## Pd3AuCu4Sn4 (I4mm)
OFR2 results
remark: doubtful: it includes the strain energy of another functional's geometry
excess enthalpy over a mechanical mixture of P4/nmm PdCuSn and P4/nmm AuCuSn: 4.494 meV atom⁻¹